Simulation summary

[PBE] niobium digermanide (Cmcm): formation energy = -0.19 eV per atom; vs lab value: NbGe2 (P6222): formation enthalpy -20.8 kcal/mol (298 K)
[MACE-MPA-0 (machine-learned potential)] ordered MnS0.25Se0.25Te0.5 (R3m): formation energy = -0.28 eV per atom
[PBE] AgZrS2 (R3m): formation energy = -0.97 eV per atom
[PBE] ordered Sn0.5Ge0.25Si0.25 (C2/m): formation energy = 0.10 eV per atom